ωB97X-D3(BJ) gives the transition state of the gas-phase ligand exchange Ga(CH3)3 + Si(CH3)3(N(CH3)2) → Ga(N(CH3)2)(CH3)2 + Si(CH3)4 (singlet-state reaction) a r(Si–C) for the bond being formed of 2.22 angstrom and a Mayer bond order of the incipient Si···C bond of 0.61. B3LYP-D4/C-PCM predicts that the aqueous oxidation of the Si-H bond of Si-H at a corner of a ten-atom cage cut from silicon and capped with H, as on a (111) face (a cluster model of silicon) by ClO⁻ (explicit solvation by 3 extra waters, 1 molar etchant, oxidation in more than one elementary step) (remark: this method missed its lab check; only the oxidant's O transfer was searched, and its Cl transfer may be much faster) has a Gibbs free energy increase at 25 °C between the two points that define the ωB97M-V barrier of 84.3 kJ mol⁻¹.